Simulation summary

Task: estimate the r2SCAN+rVV10 with HSE06 band edges result for ilmenite-type CaSnO3(10-14) on a CaS(100) substrate, fit 2.
Answer: valence band offset Ev(CaSnO3) − Ev(CaS) -2.06 eV and conduction band offset Ec(CaSnO3) − Ec(CaS) -0.657 eV

Q: What does r2SCAN+rVV10 with HSE06 band edges give for Bi2O2Te(112) on a TiO2(101) (P42/mnm) substrate, fit 2?
A: The valence band offset Ev(Bi2O2Te) − Ev(TiO2) is 2.67 eV and the conduction band offset Ec(Bi2O2Te) − Ec(TiO2) is -0.506 eV.

Task: estimate the r2SCAN+rVV10 with HSE06 band edges result for La2O2Se(0001) on a Gd2O3(110) substrate (remark: 4f levels left out).
Answer: valence band offset Ev(La2O2Se) − Ev(Gd2O3) 1.69 eV and conduction band offset Ec(La2O2Se) − Ec(Gd2O3) -0.439 eV

Q: What does r2SCAN+rVV10 with HSE06 band edges give for Na2S(110) on a SrTiO3(100) substrate, fit 4?
A: The valence band offset Ev(Na2S) − Ev(SrTiO3) is 1.10 eV and the conduction band offset Ec(Na2S) − Ec(SrTiO3) is 1.35 eV.

Task: estimate the r2SCAN+rVV10 with HSE06 band edges result for MgPSe3(0001) on a hexagonal MoTe2(0001) substrate, fit 2.
Answer: valence band offset Ev(MgPSe3) − Ev(MoTe2) -1.53 eV and conduction band offset Ec(MgPSe3) − Ec(MoTe2) 0.265 eV

Task: estimate the r2SCAN+rVV10 with HSE06 band edges result for InAs(110) on a MgO(100) substrate.
Answer: valence band offset Ev(InAs) − Ev(MgO) 1.42 eV and conduction band offset Ec(InAs) − Ec(MgO) -4.99 eV

Task: estimate the r2SCAN+rVV10 with HSE06 band edges result for KSmS2(10-14) on a Sr3BiN(110) substrate (remark: 4f levels left out).
Answer: valence band offset Ev(KSmS2) − Ev(Sr3BiN) -2.79 eV and conduction band offset Ec(KSmS2) − Ec(Sr3BiN) -0.426 eV

Task: estimate the r2SCAN+rVV10 with HSE06 band edges result for BaGeO3(001) on a hexagonal MoTe2(0001) substrate.
Answer: valence band offset Ev(BaGeO3) − Ev(MoTe2) -1.94 eV and conduction band offset Ec(BaGeO3) − Ec(MoTe2) 2.36 eV

Task: estimate the r2SCAN+rVV10 with HSE06 band edges result for hexagonal MoS2(0001) on a Ba2PCl(0001) substrate.
Answer: valence band offset Ev(MoS2) − Ev(Ba2PCl) -0.654 eV and conduction band offset Ec(MoS2) − Ec(Ba2PCl) -1.02 eV

Q: What does r2SCAN+rVV10 with HSE06 band edges give for Ca2SnO4(101) on a CaF2(110) substrate, fit 2?
A: The valence band offset Ev(Ca2SnO4) − Ev(CaF2) is 2.81 eV and the conduction band offset Ec(Ca2SnO4) − Ec(CaF2) is -2.20 eV.

Q: What does r2SCAN+rVV10 with HSE06 band edges give for F-43m ZnS(110) on F-43m GaN(110)?
A: The valence band offset Ev(ZnS) − Ev(GaN) is 0.343 eV and the conduction band offset Ec(ZnS) − Ec(GaN) is 0.743 eV.

Task: estimate the r2SCAN+rVV10 with HSE06 band edges result for HfSe2(0001) on a cubic BN(110) substrate.
Answer: valence band offset Ev(HfSe2) − Ev(BN) 2.32 eV and conduction band offset Ec(HfSe2) − Ec(BN) -2.47 eV